First-principles data

With hybrid DFT (HSE06), we obtain for cubic CuPdPtRu (F-43m) (in the unit cell of FePtPdCu) a net magnetic moment of 0.86 μB per atom.
Calculations on MnFe9CoPt (I4/mmm) (I4/mmm order with 100% unlike pairs) with DFT (PBEsol) yield a net magnetic moment of 2.14 μB per atom.
Calculations on a sheet of NpI3 with EV93 yield a net magnetic moment of 1.00 μB per atom.
With DFT (PBEsol), we obtain for trigonal O2Pu2Te (P-3m1) a net magnetic moment of 2.00 μB per atom.